Calculated properties

LiNd2RuO6 (space group P2_1/c, #14) | DFT-r2SCAN | density: 6.82 g/cm³ | formation energy with respect to competing phases: -45 meV atom⁻¹
HoCCl6 (space group P-1) | r2SCAN+rVV10 | density: 3.39 g/cm³ | formation energy with respect to competing phases: 17 meV atom⁻¹
Ru3Pt3Ga (space group P-1) | DFT-r2SCAN | formation energy with respect to competing phases: 34 meV atom⁻¹
Rb8Ag2WS8 (space group C2, #5), (010) facet | DFT-r2SCAN | surface formation energy: 0.2 J/m2
La3Ru7 (space group P2_1/m, #11) | DFT-r2SCAN | mean atomic volume: 21 A^3/atom
RbSrI3 (space group Cmcm, #63) | DFT-r2SCAN | calculated electronic band gap: 4.3 eV
RbSc2PS2 (space group P-3m1) | derived from the RPA on formation and cohesion (on r2SCAN's orbitals) | negative of the RPA specific enthalpy of formation: 4.008 kJ/g
Zn5CN2 (space group I-4m2, #119) | r2SCAN+rVV10 | magnetization M: 0.0 Bohr magnetons per atom
SrMnSiO5 (space group Pnma, #62) | r2SCAN+U | formation enthalpy: -2.7 eV atom⁻¹
Mn3Fe8O16 (space group Ama2, #40) | r2SCAN+U | formation enthalpy: -1.8 eV atom⁻¹
HfV2O5 (space group Cmcm) | r2SCAN+U+rVV10 | density: 6.14 g/cm³ | formation energy with respect to competing phases: 61 meV atom⁻¹
Ca2PbTe3 (space group I4/mmm) | DFT-HSE06 | calculated direct band gap: 1.70 eV